Calculated properties

According to RPBE//rev-vdW-DF2, the reaction Si(CH3)2(N(CH3)2)* → N(CH3)2* + Si(CH3)2* on Mo(110) (remark: not checked against measurements) has a ΔE_rxn (species adsorbed separately) of -0.13 eV. At the r2SCAN+rVV10//rev-vdW-DF2 level, CH₃C(C)CH adsorbed on the W(110) surface (remark: the same calculation in rev-vdW-DF2 missed its lab check) shows a formation energy with CH₄(g) and H₂(g) as reference states of 2.39 eV.